Task: estimate the r²SCAN+rVV10 result for a SnSe/SnS van der Waals heterostructure.
Answer: binding energy between the layers 22.43 meV Å⁻², van der Waals gap 3.242 angstrom and interfacial dipole 0.025 eV

Q: What does r²SCAN+rVV10 give for Co2MnSi(110) [Fm-3m] on a PbTiO3(110) [Pm-3m] substrate?
A: The shortest film–substrate distance is 1.85 angstrom and the interfacial dipole is 0.79 eV.